Computed values

At the r2SCAN shifted to the HSE06 gap level, Ag3AuS2 (I4132) shows a n(0) of 3.07, an optical dielectric constant of 9.43, an index of refraction n for 589 nm light of 3.50, a direct absorption onset at α = 1 μm⁻¹ of 1.39 eV, a calculated excess of the optical onset over the energy gap of 0.26 eV and a direct absorption onset at α = 10 μm⁻¹ of 1.96 eV. At the r2SCAN+rVV10 shifted to the HSE06 gap level, TlP2 (P2_1/c) shows a n(0) of 3.68, an optical dielectric constant of 13.5, an index of refraction n for 589 nm light of 4.48, a long-wavelength birefringence of 0.350, a Δn(589 nm) of 0.556 and a direct absorption onset at α = 1 μm⁻¹ of 0.86 eV. According to r2SCAN+rVV10 shifted to the HSE06 gap, C7H7N3O (P2_1/c) has a n(0) of 1.82, an optical dielectric constant of 3.30, an index of refraction n for 589 nm light of 1.87, a long-wavelength birefringence of 0.424, a Δn(589 nm) of 0.483 and an Abbe number Vd of 20. At the r2SCAN shifted to the HSE06 gap level, NbZnF6 (P-1) shows a n(0) of 1.55, an optical dielectric constant of 2.40, an index of refraction n for 589 nm light of 1.59, a long-wavelength birefringence of 0.018, a Δn(589 nm) of 0.040 and a direct absorption onset at α = 1 μm⁻¹ of 2.34 eV. According to r2SCAN shifted to the HSE06 gap, YbCd4O10B3 (Cm) has a n(0) of 1.77, an optical dielectric constant of 3.12, an index of refraction n for 589 nm light of 1.79, a long-wavelength birefringence of 0.043, a Δn(589 nm) of 0.044 and an Abbe number Vd of 57. According to r2SCAN shifted to the HSE06 gap+SOC, cubic K3Bi (Fm-3m) has a n(0) of 2.96, an optical dielectric constant of 8.74, an index of refraction n for 589 nm light of 3.35, a direct absorption onset at α = 1 μm⁻¹ of 0.48 eV, a calculated excess of the optical onset over the energy gap of 0.10 eV and a direct absorption onset at α = 10 μm⁻¹ of 1.67 eV. At the r2SCAN+rVV10 shifted to the HSE06 gap level, UP2S7 (Fddd) shows a n(0) of 2.22, an optical dielectric constant of 4.95, an index of refraction n for 589 nm light of 2.33, a long-wavelength birefringence of 0.105, a Δn(589 nm) of 0.106 and a direct absorption onset at α = 1 μm⁻¹ of 2.55 eV. According to r2SCAN+U shifted to the HSE06 gap, Sr4Bi4Mn2Nb4O23 (C2/m) has a n(0) of 2.28, an optical dielectric constant of 5.18, an index of refraction n for 589 nm light of 2.37, a long-wavelength birefringence of 0.026, a Δn(589 nm) of 0.034 and a direct absorption onset at α = 1 μm⁻¹ of 2.83 eV. According to r2SCAN shifted to the HSE06 gap, BiSrBa3O6 (R-3) has a n(0) of 2.07, an optical dielectric constant of 4.30, an index of refraction n for 589 nm light of 2.09, a long-wavelength birefringence of 0.029, a Δn(589 nm) of 0.066 and a direct absorption onset at α = 1 μm⁻¹ of 1.77 eV. At the r2SCAN shifted to the HSE06 gap level, Sc2MnK3S6 (C2/m) shows a n(0) of 2.38, an optical dielectric constant of 5.66, an index of refraction n for 589 nm light of 2.67, a long-wavelength birefringence of 0.349, a Δn(589 nm) of 0.702 and a direct absorption onset at α = 1 μm⁻¹ of 1.43 eV. According to r2SCAN+rVV10 shifted to the HSE06 gap, Sn2Sr5Te2 (Cmce) has a n(0) of 3.10, an optical dielectric constant of 9.61, an index of refraction n for 589 nm light of 5.27, a long-wavelength birefringence of 0.188, a Δn(589 nm) of 2.439 and a direct absorption onset at α = 1 μm⁻¹ of 1.34 eV. At the r2SCAN+rVV10 shifted to the HSE06 gap level, Tl2ZnSnBr6 (R-3) shows a n(0) of 2.27, an optical dielectric constant of 5.16, an index of refraction n for 589 nm light of 2.44, a long-wavelength birefringence of 0.081, a Δn(589 nm) of 0.112 and a direct absorption onset at α = 1 μm⁻¹ of 2.86 eV. At the r2SCAN shifted to the HSE06 gap+SOC level, LiFrI2 (P4/nmm) shows a n(0) of 1.84, an optical dielectric constant of 3.40, an index of refraction n for 589 nm light of 1.89, a long-wavelength birefringence of 0.016, a Δn(589 nm) of 0.019 and an Abbe number Vd of 25. According to r2SCAN shifted to the HSE06 gap+SOC, SrRaTe2 (R-3m) has a n(0) of 2.31, an optical dielectric constant of 5.34, an index of refraction n for 589 nm light of 2.50, a long-wavelength birefringence of 0.012, a Δn(589 nm) of 0.023 and a direct absorption onset at α = 1 μm⁻¹ of 2.69 eV. According to r2SCAN shifted to the HSE06 gap, CuPO3 (C2/m) has a n(0) of 1.70, an optical dielectric constant of 2.89, an index of refraction n for 589 nm light of 1.73, a long-wavelength birefringence of 0.179, a Δn(589 nm) of 0.211 and an Abbe number Vd of 28. At the r2SCAN shifted to the HSE06 gap level, ReK2N3 (Cmcm) shows a n(0) of 2.26, an optical dielectric constant of 5.11, an index of refraction n for 589 nm light of 2.48, a long-wavelength birefringence of 0.176, a Δn(589 nm) of 0.637 and a direct absorption onset at α = 1 μm⁻¹ of 1.67 eV. When NdOF (phase not stated) is measured, the refractive index is 1.82 (at 589 nm). According to r2SCAN shifted to the HSE06 gap, rhombohedral NdOF (R-3m) has a n(0) of 1.81, an optical dielectric constant of 3.28, an index of refraction n for 589 nm light of 1.83, a long-wavelength birefringence of 0.030, a Δn(589 nm) of 0.032 and an Abbe number Vd of 52. At the r2SCAN shifted to the HSE06 gap+SOC level, Zn2PbCs3F9 (P-3m1) shows a n(0) of 1.66, an optical dielectric constant of 2.74, an index of refraction n for 589 nm light of 1.68, a long-wavelength birefringence of 0.002, a Δn(589 nm) of 0.002 and an Abbe number Vd of 46. At the r2SCAN shifted to the HSE06 gap level, PtBa2H6 (Cmce) shows a n(0) of 2.32, an optical dielectric constant of 5.37, an index of refraction n for 589 nm light of 2.59, a long-wavelength birefringence of 0.270, a Δn(589 nm) of 0.531 and a direct absorption onset at α = 1 μm⁻¹ of 2.73 eV. At the r2SCAN+rVV10 shifted to the HSE06 gap level, CuYSrTe3 (Pnma) shows a n(0) of 2.84, an optical dielectric constant of 8.08, an index of refraction n for 589 nm light of 3.27, a long-wavelength birefringence of 0.063, a Δn(589 nm) of 0.042 and a direct absorption onset at α = 1 μm⁻¹ of 1.86 eV. According to r2SCAN+U shifted to the HSE06 gap, EuCu3Fe4O12 (Im-3) has a n(0) of 2.74, an optical dielectric constant of 7.53, an index of refraction n for 589 nm light of 3.39, a direct absorption onset at α = 1 μm⁻¹ of 2.00 eV, a calculated excess of the optical onset over the energy gap of 0.00 eV and a direct absorption onset at α = 10 μm⁻¹ of 2.08 eV. According to r2SCAN shifted to the HSE06 gap, CoGeTe (Pbca) has a n(0) of 4.60, an optical dielectric constant of 21.1, an index of refraction n for 589 nm light of 5.16, a long-wavelength birefringence of 0.314, a Δn(589 nm) of 0.805 and a direct absorption onset at α = 1 μm⁻¹ of 1.09 eV. According to r2SCAN+rVV10 shifted to the HSE06 gap, GdLiFr2I6 (Fm-3m) has a n(0) of 1.92, an optical dielectric constant of 3.67, an index of refraction n for 589 nm light of 1.97, an Abbe number Vd of 24, a direct absorption onset at α = 1 μm⁻¹ of 3.88 eV and a calculated excess of the optical onset over the energy gap of 0.07 eV. According to r2SCAN+U+rVV10 shifted to the HSE06 gap, CsKMoBr6 (P312) has a n(0) of 1.88, an optical dielectric constant of 3.54, an index of refraction n for 589 nm light of 2.05, a long-wavelength birefringence of 0.016, a Δn(589 nm) of 0.900 and a direct absorption onset at α = 1 μm⁻¹ of 1.58 eV.